Simulation summary

Dy2CdTe4 (Fd-3m); r2SCAN+rVV10; volume per atom: 35 Å3/atom
CoNi4Zn2Si8 (C2/m), spin-orbit: if heavy; anisotropic Eliashberg theory in r2SCAN; superconducting transition temperature from anisotropic Eliashberg theory in r2SCAN, including any correction for spin-orbit coupling: 0.6 K
Ag$_2$ZnSiTe$_4$ (Pmn2$_1$); r²SCAN; ρ$_{calc}$: 5.69 g/cm3; energy relative to the most stable decomposition products: 16 meV per atom; cohesive energy per atom: 2.83 eV atom⁻¹
(C$_2$H$_6$)(CH$_4$)(HCl)$_2$(PBrF$_2$) (P$\bar{1}$), (1 0 0) face; r2SCAN+rVV10; ionisation energy: 7.2 eV